- Al2NiZr6 (P-62m): DFT (r2SCAN) V_zz(Ni) 9.08 ×10²¹ V/m², η_Q(Ni) 0.00, magnitude of C_Q(Ni) 35.6 MHz, max. NQR freq. (Ni) 17.8 MHz, V_zz(Al) 3.02 ×10²¹ V/m², η_Q(Al) 0.00
- ZnPt6Ru (P4/mmm): DFT (r2SCAN) magnitude of C_Q(Zn) 0.332 MHz, max. NQR freq. (Zn) 0.100 MHz
- AuPd5Y2 (Pbam): DFT (r2SCAN) unscreened plasma frequency 3.97 eV, r.m.s. Fermi speed 7.58 ×10⁵ m/s, figure of merit ρ_0λ 24.9 ×10⁻¹⁶ Ω m², minimum unscreened plasma frequency 3.43 eV, largest principal plasma frequency 4.27 eV, ρλ product along the best axis 21.8 ×10⁻¹⁶ Ω m²
- Sr6P2NCl3 (C2/m): r2SCAN+rVV10 shifted to the HSE06 gap computed absorption onset energy minus bandgap 0.18 eV, photon energy hν at the 10 per micron onset of direct absorption 2.81 eV, direct absorption coefficient at 589 nm 0.00 per μm, ideal solar conversion efficiency of a 0.5 micron thick PV cell without phonon-assisted absorption 12.1 %
- Bi2In3La (C2/c): r2SCAN+rVV10 volume 29.0 Å³/atom
- Ru2BiO7 (I212121): DFT (r2SCAN) N(E_F) 0.17 per eV per atom
- C4H2O3 (P212121): r2SCAN+rVV10 shifted to the HSE06 gap a-axis refractive index at 589 nm 1.60, n_b(589 nm) 1.58, refractive index along the c axis at 589 nm 1.92
- CuSc2Ge (P21/m): DFT (r2SCAN) shear modulus 54.0 GPa, elastic modulus (E) 136 GPa, Poisson's coefficient ν 0.26, density 5.10 g/cm3, B 93.2 GPa, A_U 0.77
- Ba2MnP2 (Ibam): r2SCAN+rVV10 average electron effective mass 0.47 m₀
- AlTlLi2O4 (I-42m): DFT (r2SCAN) volume 11.5 Å³/atom
- MgCu2Zn2 (R-3m): DFT (r2SCAN) V_zz(Mg) 0.72 ×10²¹ V/m², η_Q(Mg) 0.00, magnitude of C_Q(Mg) 3.44 MHz, max. NQR freq. (Mg) 1.03 MHz, V_zz(Cu) -1.44 ×10²¹ V/m², η_Q(Cu) 0.00
- GaFe3As (P-6m2): DFT (r2SCAN) unscreened plasma frequency 4.24 eV, r.m.s. Fermi speed 4.37 ×10⁵ m/s, figure of merit ρ_0λ 15.1 ×10⁻¹⁶ Ω m², minimum unscreened plasma frequency 4.12 eV, largest principal plasma frequency 4.46 eV, ρλ product along the best axis 14.2 ×10⁻¹⁶ Ω m²
- C12H15N7O2 (P21/m): r2SCAN+rVV10 m_e* along b 6.2 m₀, effective mass m_n* for electrons 4° away from the a axis 13 m₀, m_e* at 4° from the ab-plane normal 42 m₀
- SnRuCoMg (F-43m), 119Sn Mössbauer spectroscopy: DFT (r2SCAN) δ_IS (Sn, rel. to CaSnO3 or SnO2) 1.22 mm/s, tin quadrupole splitting Δ 0.00 mm/s, V_zz(Sn) 0.011 ×10²¹ V/m², η_Q(Sn) 0.00
- C4H17MnN3O10S (P-1): r2SCAN+U+rVV10 volume 9.2 Å³/atom
- Al7Ag2YCa2 (R-3m): DFT (r2SCAN) ⟨q_Bader⟩(Ca) 1.26 e, ⟨q_Bader⟩(Y) 1.67 e, ⟨q_Bader⟩(Ag) -1.56 e, ⟨q_Bader⟩(Al) -0.15 e
- La2YPd9 (P4/mmm): DFT (r2SCAN) optical reflectivity R at 450 nm 53 %, optical reflectivity R at 550 nm 50 %, optical reflectivity R at 633 nm 49 %, optical reflectivity R at 650 nm 49 %
- InPd5Se2 (I4/mmm): r2SCAN+rVV10 average atomic basin volume of palladium from Bader analysis 16.8 Å3, average atomic basin volume of indium from Bader analysis 14.4 Å3, average atomic basin volume of selenium from Bader analysis 23.2 Å3
- InNbTiC (P-6m2): DFT (r2SCAN) V_zz(Ti) 2.03 ×10²¹ V/m², η_Q(Ti) 0.00, magnitude of C_Q(Ti) 12.2 MHz, max. NQR freq. (Ti) 2.60 MHz, V_zz(Nb) 4.35 ×10²¹ V/m², η_Q(Nb) 0.00
- Ni6GeSe2 (I4mm): hybrid DFT (HSE06) computed electronic band gap 0.00 eV
- IrRh2MgB (P4/mmm): DFT (r2SCAN) minimum Ir–B interatomic distance 2.04 Å, minimum Rh–B interatomic distance 2.04 Å, minimum Mg–Ir interatomic distance 2.88 Å
- GaInRh2Sc4 (R-3m): DFT (r2SCAN) σ_abs/V for a small spherical nanoparticle in water at λ = 400–700 nm 15 μm²/μm³, σ_abs/V for a small spherical nanoparticle in water at λ = 700–1350 nm 11 μm²/μm³
- IrMoTi2 (Fm-3m): DFT (r2SCAN) density of states at the Fermi energy including spin-orbit interaction 0.90 per eV per atom
- Eu2SrI6 (P-31m): r2SCAN+rVV10 volume 45.0 Å³/atom